DFT results

| Crystal | Space group | System | Theory | Remark | Result |
|---|---|---|---|---|---|
| post-aragonite barium carbonate | - | point defect S(O), Wyck. 4e, frac. coords 0.25 0.55 0.63, defect's lowest-energy growth limit | r2SCAN with HSE06 band edges | further charges may be stable | E_f(q = +1, E_F = E_VBM) 0.49 eV; E_f(q = 0, E_F = E_VBM) 1.39 eV |
| As2O6S | No. 18 | - | r2SCAN+rVV10 | - | rms vibrational amplitude of arsenic along a single axis at T = 0 K 0.044 Å; rms vibrational amplitude of sulfur along a single axis at T = 0 K 0.049 Å; rms vibrational amplitude of oxygen along a single axis at T = 0 K 0.068 Å |
| YSe2 (yttrium diselenide) | No. 14 | electrons in the conduction band | r2SCAN + spin-orbit coupling | The undoped crystal's own electrons and holes change the coefficient by 10 μV/K or more up to 10¹⁸ per cm³ at 300 K, up to 10¹⁹ at 600 K and up to 10²⁰ at 900 K, and the second set's often at heavier doping and lower temperature too. Those values, of which some even have their sign reversed, hang on the gap, and on giving electrons and holes the same relaxation time. r2SCAN usually makes a gap too narrow. HSE06 gives these bands a gap of 0.54 eV | maximum power factor divided by relaxation time at 600 K 24 ×10¹⁰ W/(m K² s); maximum power factor divided by relaxation time at 900 K 42 ×10¹⁰ W/(m K² s) |
| rock-salt PbTe | Fm-3m | Co on Pb's site, in the growth that favours it most | r2SCAN+rVV10 with HSE06 band edges | further charges may be stable | E_f(q = 0, E_F = E_VBM) 1.30 eV; E_f(q = -1, E_F = E_VBM) 2.10 eV |
| MgP3Rh6Si | No. 187 | - | DFT-r2SCAN | - | minimum unscreened ħω_p over polarizations 2.95 eV; lowest plasmon energy 20.63 eV; spectral width of the indefinite-permittivity range 0.00 eV |
| BaCrFSe2 | No. 11 | - | r2SCAN + spin-orbit coupling | - | magneto-crystalline anisotropy energy density K_MCA 0.019 MJ/m³; MAE 0.014 meV per magnetic atom |
| HfZrPt2Cu2In2 | P-4m2 | - | DFT-r2SCAN | - | principal component of the electric field gradient at the platinum site 0.61 ×10²¹ V/m²; platinum electric field gradient (EFG) asymmetry parameter 0.62 |
| Tl2MnSiS4 | P-1 | - | r2SCAN+rVV10 | - | calculated smallest valence-to-conduction band separation at the same k-point 2.21 eV; calculated E_g (with SOC) 1.91 eV |
| Cr3Hf2Ir | No. 194 | 193Ir Mössbauer spectrum | DFT-r2SCAN | - | quadrupole splitting (QS) at the Ir site -1.96 mm/s; principal component of the electric field gradient at the iridium site -12.5 ×10²¹ V/m²; iridium electric field gradient (EFG) asymmetry parameter 0.36 |
| TlCd(NO2)3 | R3 | - | DFT-r2SCAN | - | root-mean-square displacement of oxygen along the c axis at 298 K 0.163 Å; rms thermal displacement of O atoms normal to the c axis at 298 K 0.160 Å |
| Au4HfMn | No. 123 | - | r2SCAN + spin-orbit coupling | - | magneto-crystalline anisotropy energy density K_MCA 0.42 MJ/m³; MAE 0.28 meV per magnetic atom; magnetic anisotropy field H_K 2.3 T; magnetic hardness parameter 1.57; theoretical (BH)_max 43 kJ/m³ |
| IrO6SrTe | No. 149 | - | DFT-r2SCAN | - | magnitude of the Ir quadrupole coupling constant 608 MHz; highest Ir NQR frequency 309 MHz |
| CoNi8 | No. 139 | - | r2SCAN + spin-orbit coupling | - | magneto-crystalline anisotropy energy density K_MCA 0.58 MJ/m³; MAE 0.038 meV per magnetic atom; magnetic anisotropy field H_K 1.5 T; magnetic hardness parameter 0.91; theoretical (BH)_max 175 kJ/m³ |
| HgO6Se2Tl2 | No. 166 | - | DFT-r2SCAN | - | principal component of the electric field gradient at the thallium site -0.022 ×10²¹ V/m²; principal component of the electric field gradient at the mercury site -5.76 ×10²¹ V/m²; mercury electric field gradient (EFG) asymmetry parameter 0.00; magnitude of the Hg quadrupole coupling constant 53.9 MHz; highest Hg NQR frequency 27.0 MHz |
| AuRh3Zn4 | No. 47 | - | DFT-r2SCAN | - | principal component of the electric field gradient at the gold site 21.9 ×10²¹ V/m²; gold electric field gradient (EFG) asymmetry parameter 0.27; magnitude of the Au quadrupole coupling constant 289 MHz; highest Au NQR frequency 146 MHz |
| Sc2RuPt3Si4 | P-4m2 | - | DFT-r2SCAN | - | magnitude of the Ru quadrupole coupling constant 8.94 MHz; highest Ru NQR frequency 2.68 MHz |
| Bi2MgSe4 | No. 166 | p-type conduction | HSE06 + spin-orbit coupling | - | peak thermoelectric power factor per relaxation time at 600 K for a thermopower magnitude of 100 μV/K or more 6.8 ×10¹⁰ W/(m K² s) |
| As3AuLa2Pd4 | No. 115 | - | DFT-r2SCAN | - | lanthanum electric field gradient (EFG) asymmetry parameter 0.30; principal component of the electric field gradient at the gold site 13.2 ×10²¹ V/m²; gold electric field gradient (EFG) asymmetry parameter 0.00 |
| Fe9Si2Zn | No. 139 | - | r2SCAN + spin-orbit coupling | - | Zn orbital moment for magnetization along the c axis -0.002 μ_B; Si orbital moment for magnetization along the c axis -0.002 μ_B; orbital moment of Zn for a-axis magnetisation -0.002 μ_B; orbital moment of Si for a-axis magnetisation -0.003 μ_B |
| CrNO | No. 12 | - | r2SCAN shifted to the HSE06 gap | - | calculated offset of the absorption onset above the band gap 0.13 eV; direct-transition absorption onset at α = 10 × 10⁴ cm⁻¹ 1.81 eV; direct optical absorption coefficient α at λ = 589 nm 17 per μm; ideal solar cell efficiency for a 0.5 μm thick absorber with direct absorption only 29.2 % |
| C30H15IN9 | No. 1 | - | r2SCAN+rVV10 | - | number of 1s electrons per hydrogen atom in filled states 0.7 |
| Tl3PbBr5 (trithallium lead pentabromide) | No. 19 | - | r2SCAN+rVV10 and r2SCAN | - | effective mass of the electron polaron 1.4 m₀ |
| Ce2CrIrP2O2 | P-4m2 | - | DFT-r2SCAN | - | principal component of the electric field gradient at the iridium site 10.4 ×10²¹ V/m²; iridium electric field gradient (EFG) asymmetry parameter 0.00 |
| AsFeMg2O6 | No. 146 | - | r2SCAN + spin-orbit coupling | - | Fe orbital moment for magnetization along [0.06 1 0.02] 0.016 μ_B; Fe orbital moment for magnetization along [1 0.41 0.33] 0.016 μ_B |